Calculated properties

Formula; Symmetry; Theory; Density of electronic states g(E) within roughly 0.2 eV on either side of the Fermi level [states/eV per atom]
barium aluminum germanide Ba₂Al₇Ge; P4̄m2, #115; DFT-LDA; 0.249